{"compound": "gaseous SnOF2", "system": "name: difluorooxotin", "method": "ωB97M-V//ωB97X-D3(BJ)", "Sn 5s share of the extra electron's orbital in the relaxed anion [%]": 42, "Sn 5p share of the extra electron's orbital in the relaxed anion [%]": 25, "F 2p share of the extra electron's orbital in the relaxed anion [%]": 17, "O 2p share of the extra electron's orbital in the relaxed anion [%]": 11, "share of the extra electron's orbital in the relaxed anion that lies outside the free atoms' occupied shells [%]": 5, "root-mean-square radius of the extra electron's orbital in the relaxed anion [Å]": 1.8}